Computed values

monoclinic hafnium(IV) oxide (P2<sub>1</sub>/c), pair made of Hf-site In and O-site F, 3-fold Hf-coordinated O site, mean distance 2.08 Å, total magnetic moment 1 μB for q = -1 and 0 μB for q = -2 | HSE06 (remark: one charge is never the lowest (negative U); it has rearranged away from the named sites) | transition level ε(-1/-2) measured from the VBM 4.64 eV | transition level ε(-1/-2) measured down from the CBM 1.08 eV
C-type yttrium sesquioxide, pair made of Y-site Ge and O-site F, energetically preferred configuration in each charge state | DD-r²SCAN (remark: its two charges lie on unlike sites or axes; not checked against measurements) | transition level ε(0/-1) measured from the VBM 5.32 eV | pressure coefficient of the (0/-1) charge transition level with respect to the valence band edge 14 meV/GPa | pressure coefficient of the depth of the (0/-1) charge transition level below the conduction band edge 15 meV/GPa